| Crystal | Space group | Case | Theory | Remark | Result | measured |
|---|---|---|---|---|---|---|
| Al3AsSb2 | P-4m2, No. 115 | - | RPBE | - | calculated max. energy gap near EF 0.890 eV; calculated energy gap between occupied and unoccupied states 0.890 eV | - |
| (010)-oriented ordered WGe0.5Si1.5 surface | Amm2, No. 38 | 9.2 Å thick film | PBE+rVV10L | doubtful: it includes the strain energy of another functional's geometry | E_surf 2.38 J/m2 | - |
| HfO2 | - | (001) slab, thickness of about 13 Å, with substitution of the outermost O by S | GGA-PBE | - | ionization energy 6.86 eV | - |
| ordered CdTe0.25Se0.75 | P-43m, No. 215 | - | GGA-PBE | - | E_mix (ref. CdTe and CdSe, both F-43m) 10.49 meV per atom | - |
| C2/c clinoferrosilite (FeSiO3) | - | (001) face, 9.9 Å thick film | LDA | - | EA 5.26 eV | - |
| Mn2CaTe3 | P-3m1, No. 164 | neutral vacant calcium site (Va(Ca)), relative to the pure elements, supercell of 24 atoms | SevenNet-0 (machine-learned potential) | not the ground state | E_f 2.38 eV | - |
| YBr | P-3m1, No. 164 | - | r²SCAN+D3(BJ) | - | volume 30.6 Å3/atom | - |
| α′-FeCo | - | - | GGA-PBE | - | net spin moment 2.23 Bohr magnetons per atom | saturation moment per atom 2.42 μB (ordered alloy) |